Simulation summary

Crystal & Space group & System & Functional & Remark & Result \\
\hline
MgGa2Se2Te2 & C2 & - & GGA-PBEsol & - & mean electronic relative permittivity 8.161; long-wavelength refractive index (mean over directions) 2.857 \\
Sr2PdSe & R-3m & - & GGA-PBEsol & doubtful & mean electronic relative permittivity 11.66; long-wavelength refractive index (mean over directions) 3.414 \\
AlGa$_{2}$InAs$_{4}$ & Cm & - & r²SCAN & doubtful & mean electronic relative permittivity 10.84; long-wavelength refractive index (mean over directions) 3.292 \\
AuLaTe$_{2}$ & C2/m & - & r²SCAN & doubtful & mean electronic relative permittivity 9.808; long-wavelength refractive index (mean over directions) 3.132 \\
Ag2ZnSiSeS3 & P1 & - & r²SCAN & - & mean electronic relative permittivity 6.160; long-wavelength refractive index (mean over directions) 2.482 \\
TcCsRb$_{2}$O$_{4}$ & I$\bar{4}$ & - & GGA-PBEsol & doubtful & mean electronic relative permittivity 3.483; long-wavelength refractive index (mean over directions) 1.866 \\
CaGeTe2 & P1 & - & GGA-PBEsol & doubtful & mean electronic relative permittivity 16.24; long-wavelength refractive index (mean over directions) 4.030 \\
Ca4PbTe5 & I4/mmm & at 0.5 GPa & GGA-PBEsol & doubtful & mean electronic relative permittivity 10.14; long-wavelength refractive index (mean over directions) 3.185 \\
Ba3HfSnPbO9 & #156 & - & DFT-LDA & - & mean electronic relative permittivity 5.112; long-wavelength refractive index (mean over directions) 2.261; birefringence (extraordinary less ordinary index) -0.012 \\
Ca$_{3}$AlGa$_{2}$Si$_{2}$TaO$_{14}$ & C2 & - & GGA-PBEsol & - & mean electronic relative permittivity 3.477; long-wavelength refractive index (mean over directions) 1.865 \\
TlLiZn3O4 & Cm & on the lattice of TlLiCd3O4 & GGA-PBEsol & doubtful: a control may not isolate what it is meant to, or may not be quite as described & mean electronic relative permittivity 5.298 \\
La2Zr2O7 & C2/m & - & r2SCAN+D3(BJ)-ATM & - & mean electronic relative permittivity 3.610; long-wavelength refractive index (mean over directions) 1.900 \\
BiAg$_{2}$KCl$_{6}$ & R$\bar{3}$ & - & GGA-PBEsol & - & mean electronic relative permittivity 3.376; long-wavelength refractive index (mean over directions) 1.837; birefringence (extraordinary less ordinary index) -0.319 \\
MgZnHgO3 & P2/m & -2% uniaxial strain along [001] & GGA-PBEsol & doubtful & mean electronic relative permittivity 6.244; long-wavelength refractive index (mean over directions) 2.499 \\
Al$_{4}$GaBP$_{6}$ & Cm & - & r2SCAN+D3(BJ) & - & mean electronic relative permittivity 8.334; long-wavelength refractive index (mean over directions) 2.887 \\
Fr$_{3}$OI & P6$_{3}$/mmc & - & GGA-PBEsol & - & mean electronic relative permittivity 4.030; long-wavelength refractive index (mean over directions) 2.008 \\